Simulation summary

At the MACE-MPA-0 (machine-learned potential) level, CuAg₂Co [P4mm, No. 99] shows a shear modulus (Hill average) of 39.96 GPa, a Young's modulus (Hill average) of 106.8 GPa, an elastic constant C11 of 184.8 GPa, an elastic constant C12 of 56.98 GPa, an elastic constant C13 of 94.48 GPa and an elastic constant C33 of 124.5 GPa.

At the PET-OMat-S (machine-learned potential) level, a neutral Si interstitial in Co3NiSi8 [Cmmm] (24-atom cell, from the pure elements) shows a formation energy of 2.87 eV.

According to PBEsol, the (110) surface of NiFeP₄ [P2/m, No. 10] (7.5-Å-thick slab) (remark: doubtful) has a mean distance to the nearest neighbour of 2.161 Å, a distance between the film's outermost nuclei of 5.570 Å and a shortest distance between two atoms of 2.106 Å.

According to HSE06@PBE, the (100) surface of MgZnF4 [Cmmm] (6.7 Å film) has a calculated smallest direct gap of 6.741 eV.